DFT results

According to PBE, CaGa4O7 (C2/c) (+1% biaxial strain in the (001) plane) (remark: doubtful) has a hole eff. mass (directional harmonic avg.) of 1.761 m_e.
According to r2SCAN, Hf₂ZrTiO₈ (P2/m, no. 10) (under uniaxial strain of +1.5% in the [001] direction) has a calculated minimum direct band gap of 2.773 eV.
At the LDA level, HfZrC₂ (P4/mmm, no. 123) shows an average volume per atom of 12.2 A^3/atom.
According to PET-OMat-S (machine-learned potential), Ir₂PtNiSi₄ (Pm, no. 6) has a frequency of the lowest Γ-point optical mode (negative values denote imaginary frequencies) of 82.34 1/cm.